Simulation summary

With r²SCAN+rVV10, we obtain for rock-salt-structured MgO with Mg-site Be substitution (4 in 16 f.u.) (one quasi-random cell, (111) film at +1% biaxial strain, space group P1) (remark: not checked against measurements; for one orientation of the dopants) an effective co-ordination number of magnesium of 5.8, a maximum magnesium offset with respect to its site in the ideal structure of 0.26 Å and a maximum oxygen offset with respect to its site in the ideal structure of 0.30 Å.

Calculations on rock-salt MgO with 4 Be for Mg in 16 formula units (one quasi-random cell, (111) film clamped to the lattice of TiN, space group P1) with r²SCAN+rVV10 (remark: not checked against measurements; for one orientation of the dopants) yield an effective co-ordination number of magnesium of 5.7, a maximum magnesium offset with respect to its site in the ideal structure of 0.27 Å and a maximum oxygen offset with respect to its site in the ideal structure of 0.30 Å.

With r²SCAN+rVV10, we obtain for hexagonal ZnO (layered, sheets fixed flat) with an average Mg cation-site occupancy of 50% and the dopants in successively filled adjacent layers perpendicular to c (stress-free, Zn24Mg24O48 cell) an ECN(Mg) of 4.9, an average first-shell bond length of Mg of 2.031 Å, an ECN(Zn) of 4.7, an average first-shell bond length of Zn of 2.042 Å, an ECN(O) of 4.8 and an average first-shell bond length of O of 2.037 Å.

Calculations on monoclinic ZrO₂, space group P21/c, doped with magnesium (3.12% of cation sites) and containing 1.56% compensating oxygen vacancies (clamped to the polar phase's (001) plane at 0% biaxial strain, in its own lowest orientation, one quasi-random Zr31MgO63 cell) with r²SCAN+rVV10 yield an ECN(Mg) of 5.7, an average first-shell bond length of Mg of 2.111 Å, an ECN(Zr) of 6.6, an average first-shell bond length of Zr of 2.137 Å, an ECN(O) of 3.4 and an average first-shell bond length of O of 2.137 Å.

With r²SCAN+rVV10, we obtain for rock-salt-structured MgO with Mg-site Ca substitution (4 in 16 f.u.) (one quasi-random cell, stress-free, space group P1) (remark: not checked against measurements) an effective co-ordination number of magnesium of 5.9, a maximum magnesium offset with respect to its site in the ideal structure of 0.11 Å and a maximum oxygen offset with respect to its site in the ideal structure of 0.19 Å.